Simulation summary

| compound | symmetry | system | theory | remark | result |
|---|---|---|---|---|---|
| L11 PdPt | - | under +3% shear between [11-20] and [0001] | LDA | - | density of states within about 0.2 eV of the Fermi energy 1.775 states/eV per atom; average Fermi velocity 3.606 10⁵ m/s; strain energy 2.263 meV atom⁻¹; shear stress 1.707 GPa |
| Bi2Sb2P3I3 | Cm, No. 8 | - | PBEsol | - | density of states within about 0.2 eV of the Fermi energy 0.306 states/eV per atom |
| SrTiNi2Zn intermetallic | Amm2, No. 38 | +1% (001) biaxial strain | optB86b-vdW | - | density of states within about 0.2 eV of the Fermi energy 0.901 states/eV per atom |
| layered LiNiO2 | - | - | SCAN | - | density of states within about 0.2 eV of the Fermi energy 0.504 states/eV per atom; average Fermi velocity 1.911 10⁵ m/s; spin polarization near the Fermi level 100 %; largest local spin magnetic moment μ_spin 1.040 μ_B |
| lithium fluoride (Li2F) | P-3m1, No. 164 | +1.6% [11-20] uniaxial strain, lateral dimensions fixed | SCAN | doubtful | density of states within about 0.2 eV of the Fermi energy 0.124 states/eV per atom |
| fcc Ir | Fm-3m | - | r2SCAN | - | density of states within about 0.2 eV of the Fermi energy 0.888 states/eV per atom |
| Ni4GeSi3 | Pm, No. 6 | -1.2% (010) biaxial strain | PBE | - | density of states within about 0.2 eV of the Fermi energy 0.279 states/eV per atom; mean biaxial stress (tension positive) -2.083 GPa |
| Mn3Co4 | R-3m | -3% biaxial strain in the (0001) plane | r2SCAN | - | density of states within about 0.2 eV of the Fermi energy 1.346 states/eV per atom |
| GeBiInTe4 | I-4m2, No. 119 | pressure: 4 GPa | PBE | doubtful | density of states within about 0.2 eV of the Fermi energy 0.267 states/eV per atom |
| CuZr intermetallic | Cm, No. 8 | -1.5% (010) biaxial strain | PBEsol | - | density of states within about 0.2 eV of the Fermi energy 0.988 states/eV per atom; strain energy 4.541 meV atom⁻¹; mean biaxial stress (tension positive) -2.960 GPa |
| NbMoS3Se | - | freestanding sheet, uniaxially strained by +1.5% along a shortest lattice vector | GFN1-xTB (tight binding) | - | density of states within about 0.2 eV of the Fermi energy 0.834 states/eV per atom; strain energy 1.539 meV atom⁻¹; uniaxial stress (tension positive) 0.925 N/m |
| FeCo3 intermetallic | Pmm2, No. 25 | -1% (010) biaxial strain | optB86b-vdW | - | density of states within about 0.2 eV of the Fermi energy 1.149 states/eV per atom; average Fermi velocity 2.166 10⁵ m/s; spin polarization near the Fermi level -61.21 %; largest local spin magnetic moment μ_spin 2.413 μ_B |
| rubidium silver fluoride (RbAgF3) | Pm-3m, No. 221 | +1% [111] uniaxial strain, lateral dimensions fixed | r2SCAN | - | density of states within about 0.2 eV of the Fermi energy 0.286 states/eV per atom; strain energy 0.464 meV atom⁻¹; σ_uniaxial (tensile > 0) 0.885 GPa |
| Hg2STe | P4/mmm | at 3 GPa | PBE | - | density of states within about 0.2 eV of the Fermi energy 0.426 states/eV per atom; average Fermi velocity 7.193 10⁵ m/s |
| chromium molybdenum nitride (CrMoN2) | R-3m, No. 166 | with the lattice vectors of TiMoN2 | AM05 | - | density of states within about 0.2 eV of the Fermi energy 0.649 states/eV per atom; average Fermi velocity 3.587 10⁵ m/s; spin polarization near the Fermi level 38.34 %; largest local spin magnetic moment μ_spin 2.616 μ_B |
| Mn2NCl | P3m1, No. 156 | FM | revTPSS | - | density of states within about 0.2 eV of the Fermi energy 0.551 states/eV per atom; average Fermi velocity 2.167 10⁵ m/s; spin polarization near the Fermi level 25.84 %; largest local spin magnetic moment μ_spin 3.198 μ_B |
| NiCu7 | Cmmm | - | revPBE | - | density of states within about 0.2 eV of the Fermi energy 0.385 states/eV per atom |
| VOs2Al intermetallic | Fm-3m, No. 225 | - | PBEsol | - | density of states within about 0.2 eV of the Fermi energy 0.279 states/eV per atom; average Fermi velocity 3.661 10⁵ m/s |
| tungsten rhenium sulfide (WReS4) | P-6m2, No. 187 | - | PBE+D3(BJ) | - | density of states within about 0.2 eV of the Fermi energy 0.598 states/eV per atom |
| Ti5C2N3 | R-3m | - | r2SCAN | - | density of states within about 0.2 eV of the Fermi energy 0.313 states/eV per atom |
| RuSi | Pm-3m | on the lattice of CoSi | PW91 | - | density of states within about 0.2 eV of the Fermi energy 0.100 states/eV per atom |
| Be | P63/mmc, No. 194 | +0.8% (0001) biaxial strain | PBEsol | - | density of states within about 0.2 eV of the Fermi energy 0.068 states/eV per atom; strain energy 0.646 meV atom⁻¹; mean biaxial stress (tension positive) 2.668 GPa |
| Ni2Cu3 intermetallic | C2/m, No. 12 | +2% (001) biaxial strain | revPBE | doubtful | density of states within about 0.2 eV of the Fermi energy 0.776 states/eV per atom |
| Ni6SbSe2 | I4mm, No. 107 | - | r2SCAN | - | density of states within about 0.2 eV of the Fermi energy 0.745 states/eV per atom |
| Ni2PAsSe6 | Cm | -1.2% biaxial strain in the (001) plane | rev-vdW-DF2 | - | density of states within about 0.2 eV of the Fermi energy 0.706 states/eV per atom; strain energy 2.778 meV atom⁻¹; mean biaxial stress (tension positive) -1.775 GPa |
| Zr3Mo3GaSn intermetallic | R3, No. 146 | +2.25% uniaxial deformation along [1-100] | r2SCAN | - | density of states within about 0.2 eV of the Fermi energy 0.964 states/eV per atom |
| Fe2AsBr | P-6m2, No. 187 | pressure: 15 GPa | r2SCAN | - | density of states within about 0.2 eV of the Fermi energy 0.881 states/eV per atom; average Fermi velocity 1.938 10⁵ m/s; spin polarization near the Fermi level -48.42 %; largest local spin magnetic moment μ_spin 1.704 μ_B |
| cadmium copper sulfide (CdCuS2) | R3m, No. 160 | - | revPBE | - | density of states within about 0.2 eV of the Fermi energy 0.602 states/eV per atom; average Fermi velocity 3.593 10⁵ m/s |
| palladium gold indium silicide (Pd2Au3In2Si3) | P2/m, No. 10 | - | PBEsol | doubtful | density of states within about 0.2 eV of the Fermi energy 0.337 states/eV per atom |
| barium niobium titanium oxide (Ba2NbTiO6) | P4/mmm, No. 123 | - | PBE | - | density of states within about 0.2 eV of the Fermi energy 0.221 states/eV per atom |
| MgCuPI | R3m, No. 160 | - | LDA | - | density of states within about 0.2 eV of the Fermi energy 0.746 states/eV per atom; average Fermi velocity 2.988 10⁵ m/s; largest local spin magnetic moment μ_spin 0.000 μ_B |
| MgLi | Pm-3m | on the lattice of MgAg | PBE | - | density of states within about 0.2 eV of the Fermi energy 0.397 states/eV per atom; average Fermi velocity 9.043 10⁵ m/s; G_VRH 20.90 GPa; Young's modulus (Voigt–Reuss–Hill average) 52.50 GPa; C11 49.75 GPa; C12 28.98 GPa |